When rhombohedral diarsenic tritelluride is calculated with r2SCAN + SOC (remark: The undoped crystal's own electrons and holes change the coefficient by 10 μV/K or more up to 10¹⁸ per cm³ at 300 K, up to 10¹⁹ at 600 K and up to 10²⁰ at 900 K, and the second set's often at heavier doping and lower temperature too. Those values, of which some even have their sign reversed, hang on the gap, and on giving electrons and holes the same relaxation time. r2SCAN usually makes a gap too narrow. HSE06 gives these bands a gap of 0.38 eV), the thermoelectric power of the undoped crystal at 300 K is -99 uV/K, the thermoelectric power of the undoped crystal at 600 K is -60 uV/K and the thermoelectric power of the undoped crystal at 900 K is -56 uV/K.
We ran r2SCAN + SOC on mobile holes (h⁺) in monoclinic Cu2CdSiTeSe3 [Cm] (remark: The undoped crystal's own electrons and holes change the coefficient by 10 μV/K or more up to 10¹⁸ per cm³ at 600 K and up to 10¹⁹ at 900 K, and the second set's often at heavier doping and lower temperature too. Those values, of which some even have their sign reversed, hang on the gap, and on giving electrons and holes the same relaxation time. r2SCAN usually makes a gap too narrow. HSE06 gives these bands a gap of 1.28 eV) and found that its maximum S²σ/τ at 300 K is 16 ×10¹⁰ W/(m K² s), its maximum S²σ/τ at 600 K is 45 ×10¹⁰ W/(m K² s) and its maximum S²σ/τ at 900 K is 67 ×10¹⁰ W/(m K² s).
When orthorhombic Sr4(CN2)N2 [Pnma] is calculated with r²SCAN, the band center of the strongest IR absorption is 2026 cm^-1, the band strength A of the most intense IR absorption is 2176 km/mol, the ΣI_IR is 8175 km/mol and the highest polar longitudinal optical phonon frequency is 2059 cm^-1.
When Ba2CaFeO6 [Fm-3m] (at 300 K) is calculated with r2SCAN+U (remark: metallic, and in good metals electrons carry most of the heat; the lattice part leaves out scattering by electrons, so may be too high), the κph is 4.5 W/(m K), the kL (no isotope scattering) is 4.5 W/(m K), the lattice thermal conductivity at a grain size of 100 nm is 2.7 W/(m K), the phononic thermal diffusivity is 1.8 mm²/s, the CV per unit volume is 2.48 MJ/(m³ K) and the heat-capacity-weighted anharmonic linewidth-to-frequency ratio in percent is 3.2.